Calculated properties

Calculations on Mo2Fe [P-3m1] (at 2.5 GPa) with DFT-PBEsol yield a mean density of states in a window of roughly ±0.2 eV centred on E$_F$ of 0.862 states/eV per atom, an electron spin polarization in an energy window around E$_F$ of 31.69 % and a largest local magnetic moment (spin contribution) of 1.910 μ_B.

With DFT-PBEsol, we obtain for LuSb2O4Cl [P4/mmm, #123] ((100) plane strained biaxially by +2.4%, remaining dimensions unchanged) a lowest zone-center optical phonon frequency (negative if imaginary) of 61.35 cm-1, an average high-frequency dielectric constant of 6.108 and a mean long-wavelength refractive index of 2.471.

With r²SCAN+SOC, we obtain for trigonal TiMoSi$_2$C$_4$ [No. 156] (4 GPa) a cell volume per atom of 11 Å³ per atom.

Calculations on orthorhombic ordered Si$_{0.5}$Ge$_{0.125}$Sn$_{0.375}$ [No. 25] (-0.8% (010) biaxial strain) with vdW-DF3-opt1 yield a mean density of states in a window of roughly ±0.2 eV centred on E$_F$ of 0.037 states/eV per atom.

With SevenNet-0 (machine-learned potential), we obtain for tetragonal MgLaZnIn$_2$ [No. 107] (remark: without LO-TO splitting) a highest optical phonon frequency at Γ of 267 cm-1.

Calculations on tetragonal AgCuAl$_4$ [No. 124] with DFT-PBEsol yield a lowest zone-center optical phonon frequency (negative if imaginary) of 61.95 cm-1, an e-ph resistivity at 300 K (I ∥ ab) of 8.641 uOhm cm, a phonon contribution to the c-axis resistivity at 300 K of 6.691 uOhm cm, a λ$_{ep}$ of 0.456 and an electron mean free path at 300 K of 11.91 nm.

Calculations on tetragonal ordered Ta$_{1.5}$Nb$_{0.5}$W [No. 123] with r²SCAN+SOC yield a cell volume per atom of 17 Å³ per atom.

Calculations on Ni2GeSi [Pmn21] with DFT-r2SCAN yield a cell length a of 3.392 Å, a unit-cell edge length b of 5.229 Å, a cell length c of 5.677 Å, a density of 7.193 g/cm^3 and an average nearest-neighbor distance of 2.294 Å.

Calculations on trigonal ordered Cd$_{0.75}$Mg$_{0.25}$S$_{0.75}$Te$_{0.25}$ [No. 156] with DFT-PBEsol yield a cell volume per atom of 26 Å³ per atom.

With MACE-MPA-0 (machine-learned potential), we obtain for trigonal Hf$_3$C$_2$N [No. 164] a ΔE$_f$ of -1.3 eV/atom.

Calculations on rhombohedral ordered In$_{0.5}$Ga$_{0.5}$N [No. 160] (8 GPa) with GFN1-xTB (tight binding) yield a cell volume per atom of 14 Å³ per atom.

Calculations on monoclinic ordered Mg$_{0.5}$Zn$_{0.5}$Se$_{0.25}$Te$_{0.75}$ [No. 8] with DFT-r2SCAN yield a cell volume per atom of 29 Å³ per atom.